DFT results

CaMg4Ag2 (space group P42/mnm), neutral Ca vacancy, 28-atom cell, from the pure elements by HSE06 (remark: doubtful: it includes the strain energy of another functional's geometry) → energy of formation 2.46 eV
O5 Sr2 Ti2 (space group P4/mmm), neutral Sr self-interstitial, 36-atom simulation cell, with respect to the elemental phases by BEEF-vdW (remark: doubtful: it includes the strain energy of another functional's geometry) → energy of formation 8.40 eV
YbPd2Si2 (space group I4/mmm), neutral Si vacancy, 25-atom cell, from the pure elements by r2SCAN → energy of formation 1.93 eV
Pt3 S3 Se7 Sn2 (space group P3m1), neutral vacancy on the Se sublattice (site 3 of 7), 45-atom simulation cell, with respect to the elemental phases by r²SCAN+rVV10 → energy of formation 1.52 eV
BaAu2SnSb (space group I-4m2), neutral Sb vacancy, 25-atom cell, from the pure elements by PBEsol → energy of formation 1.18 eV
K2 O6 Ru1 Ti1 (space group Fm$\bar{3}$m), neutral vacancy on the O sublattice, 40-atom simulation cell, with respect to the elemental phases by r2SCAN → energy of formation 2.18 eV
Zn8STe7 (space group R3m), neutral Te vacancy (site 4 of 7), 48-atom cell, from the pure elements by LDA (remark: doubtful: it includes the strain energy of another functional's geometry) → energy of formation 3.91 eV
Al4 Ni1 Pt3 Sr2 (space group P$\bar{4}$m2), neutral Al antisite on the Sr site, 30-atom simulation cell, with respect to the elemental phases by r2SCAN → energy of formation 2.31 eV
Al3 Ga2 Sb5 (space group I$\bar{4}$m2), neutral vacancy on the Sb sublattice (next to 4 Ga), 30-atom simulation cell, with respect to the elemental phases by PBEsol → energy of formation 2.81 eV
As3 In8 P4 Sb1 (space group P3m1), neutral In antisite on the P site (site 4 of 4), 48-atom simulation cell, with respect to the elemental phases by r²SCAN+D4 (remark: doubtful: it includes the strain energy of another functional's geometry) → energy of formation 2.13 eV
F5 K1 Rb4 (space group Immm), neutral K self-interstitial, 30-atom simulation cell, with respect to the elemental phases by LDA (remark: doubtful: it includes the strain energy of another functional's geometry) → energy of formation 1.87 eV
MgZrCu4 (space group F-43m), neutral Mg vacancy, 24-atom cell, from the pure elements by PBEsol → energy of formation 1.73 eV